Computed values

Q: What does rev-vdW-DF2 give for BHF* → BF* + H* on Mo(321) (remark: this method missed its lab check)?
A: The activation barrier from the adsorbed reactant is 0.13 eV.

Q: What does optB88-vdW//rev-vdW-DF2 give for CCHCHCO* → CCHCHC* + O* on Ni(111) (remark: the same calculation in rev-vdW-DF2 missed its lab check)?
A: The activation barrier from the adsorbed reactant is 1.12 eV.

Q: What does rev-vdW-DF2 give for CH₃C(O)₂CHC(CH₂)O* → CH₃C(O)₂CHC(CH)O* + H* on Ru(101̄1) (remark: this method missed its lab check)?
A: The activation barrier from the adsorbed reactant is 0.85 eV.

Task: estimate the rev-vdW-DF2 result for CF₃* → CF₂* + F* on Ir(211) (remark: this method missed its lab check).
Answer: activation barrier from the adsorbed reactant 0.06 eV

Q: What does RPBE//rev-vdW-DF2 give for the reaction Co(CH2CHCH2)(CO)* → Co(CO)* + CH2CHCH2* on Co/Si-terminated CoSi(100) precovered with 12.8 Si per nm² (1.17 nm² cell) (remark: the surface itself rearranges; the layer rearranges into a higher form than its reference, and a lower one may exist)?
A: The activation barrier from the adsorbed reactant is 1.02 eV, the reverse activation barrier from the separately adsorbed products is 1.46 eV and the energy of the transition state less that on the clean surface, both relative to the gas is 0.15 eV.

Q: What does RPBE//rev-vdW-DF2 give for the formation of AlH₂* and N(CH₃)₃* from AlH₂(N(CH₃)₃)* on the (111)-oriented Cu surface?
A: The activation barrier from the adsorbed reactant is 0.69 eV.

Task: estimate the RPBE//rev-vdW-DF2 result for the decomposition of chemisorbed or physisorbed CH₂CH to surface-bound C₂H₂ and H on Hf/N-terminated HfN(100) (remark: the program warned about an electronic state).
Answer: activation barrier from the adsorbed reactant 1.07 eV

Q: What does RPBE//rev-vdW-DF2 give for the surface reaction MoO(NH)(OH)Cl(ads) → MoO(OH)Cl(ads) + NH(ads) on Mo/N-terminated β-Mo₂N(001)?
A: The activation barrier from the adsorbed reactant is 1.47 eV.

Task: estimate the optB88-vdW//rev-vdW-DF2 result for splitting of chemisorbed or physisorbed AlH(CH₃) into AlH* + CH₃* on aluminum-terminated θ-CuAl₂(001) (remark: the same calculation in rev-vdW-DF2 missed its lab check).
Answer: activation barrier from the adsorbed reactant 0.56 eV

Task: estimate the RPBE//rev-vdW-DF2 result for cyclo[CH(O)CH₂CH₂CHCHCH₂CH₂CH]* → cod* + O* on Rh(211) (cod: 1,5-cyclooctadiene).
Answer: activation barrier from the adsorbed reactant 0.77 eV

Q: What does rev-vdW-DF2 give for F loss from SiHF₂* to give SiHF* and F* on Si-terminated C49-TiSi₂(021) (a axis shortest, b axis longest) (remark: this method missed its lab check)?
A: The activation barrier from the adsorbed reactant is 0.74 eV.

Task: estimate the r2SCAN+rVV10//rev-vdW-DF2 result for MoCl₅(ads) → MoCl₄(ads) + Cl(ads) on tetragonal MoSi₂(112) (Si termination, Si precoverage 16.9 nm⁻²) (slab cell with a surface area of 1.24 nm²) (remark: the same calculation in rev-vdW-DF2 missed its lab check on clean surfaces' barriers; the surface itself rearranges; the layer rearranges into a lower form than its reference; the layer has a lower arrangement that the search missed; counts from the reactant's rearranged layer; the top may be too high, as its layer is in a higher form than the reactant's).
Answer: activation barrier from the adsorbed reactant 0.84 eV

Task: estimate the RPBE//rev-vdW-DF2 result for the reaction Al(N(CH3)2)2(MeCp)* → Al(N(CH3)2)(MeCp)* + N(CH3)2* on Al/Sc-terminated Al3Sc(111).
Answer: activation barrier from the adsorbed reactant 0.59 eV and energy of the transition state relative to the gas-phase reactant 0.49 eV